Calculated properties

[r²SCAN] ScPdGe [P6̄2m, No. 189], As at infinite dilution (remark: it replaces Ge): heat of solution at saturation = 0.08 eV, change of volume = -0.1 Å³ per solute atom
[r²SCAN] monoclinic molybdenum dioxide, (111̄) surface, O termination above O and Mo₄O₄: tensile surface stress averaged over directions = 0.3 N/m
[r²SCAN] Sc2Hf3N4 [P-3m1], neutral Sc vacancy, Sc-rich: formation energy = 4.16 eV
[HSE06] BaCaGeS₄ [P2₁/m, No. 11], (101̄) surface, Ca termination above 3 S, from the bulk band edges: ionization potential = 5.16 eV